Simulation summary

- amorphous InGaZnO4 (cooled at 270 K/ps), O atom (bonded to 2 In, 1 Ga and 1 Zn; 3.55 Å from the defect) at interstitial H (charge +1; as a hydroxyl; nearest metals Zn at 2.5 Å, In at 2.8 Å, In at 2.8 Å, Ga at 3.0 Å and In at 3.1 Å): HSE06 on r2SCAN geometries (remark: such values missed their lab check; a learned potential made the glass) ¹⁷O quadrupole coupling constant (C_Q) 3.41 MHz